First-principles data

Task: estimate the r²SCAN result for orthorhombic ordered In₀.₇₅Ga₀.₂₅Sb₀.₂₅As₀.₇₅ in Amm2, orthorhombic (ε_biax = +2.4% in the (100) plane).
Answer: strain energy Es 10.82 meV per atom and mean in-plane stress (negative in compression) 2.514 GPa

Task: estimate the r²SCAN result for Ba2CaTaO6 in C2/m.
Answer: lattice constant a 10.40 Å, lattice parameter b 5.999 Å, lattice parameter c 6.039 Å, crystallographic density Dx 6.391 g/cm³, average nearest-neighbor distance ⟨dNN⟩ 2.170 Å and lattice parameter β (conventional cell) 125.4 degrees

Q: What does r²SCAN give for tetragonal Ag₂GeMoN₄ in I-4, tetragonal?
A: The lowest zone-centre optic mode frequency (negative when imaginary) is 56.10 cm^-1.

Task: estimate the GGA-PBEsol result for rhombohedral ordered Cd₀.₇₅Hg₀.₂₅S₀.₅Se₀.₅ in R3m, rhombohedral.
Answer: volume per atom 26.5 Å³/atom